| Formula | Method | Remark | log10 k_HPL at 100 °C (k in cm³/molecule/s) | log10 k_HPL at 200 °C (k in cm³/molecule/s) | log10 k_HPL at 300 °C (k in cm³/molecule/s) | log10 k_HPL at 400 °C (k in cm³/molecule/s) |
|---|---|---|---|---|---|---|
| addition reaction CrO2Cl2 + SiH2Cl2 → CrO(SiH2ClO)Cl3 in the gas phase | transition-state theory with Eckart tunneling on PBE0-D3(BJ)//ωB97X-D3(BJ) | not checked against measurements; part of the path wasn't followed, so the barrier may be higher; may be far slower at low pressure | -30.6 | -27.3 | -25.1 | -23.6 |